Simulation summary

compound	space group	functional	shear modulus [GPa]	Young modulus [GPa]	Poisson's ratio ν	mass density [g cm⁻³]	inverse volume compressibility [GPa]	elastic anisotropy (universal index)
CoSnZr	P-62m, #189	r2SCAN	77.8	197	0.27	8.44	140	0.63
CaMg3Ag2	P6/mmm	r2SCAN	24.4	62.3	0.28	3.98	45.3	0.27